First-principles data

hydroxylated monoclinic HfO2(-111), with 2.3 terminal OH and 2.3 bridging OH per nm², surface Hf atom (bonded to 6 O, and to O and C of the adsorbate; 1.6 Å below the adsorbate-free surface's top heavy atom) beside intact adsorbed CO2, coverage 0.76 per nm²
functional: HSE06 ΔSCF on r2SCAN+rVV10 geometries
remark: its lab check passed, but had no case like this; its calibration, in a metal, may not carry over; at best metastable, as a reacted form is lower; less sure for a transition metal in a compound
core-level Hf 4f7/2 binding energy (from the vacuum level of the adsorbate-free surface, calibrated to one measured line): 21.67 eV